wurtzite InP, electron transport / PBEsol on HSE06 bands + SOC / conductivity effective mass along a at 300 K: 0.11 m_e / conductivity effective mass along the c axis at 300 K: 0.090 m_e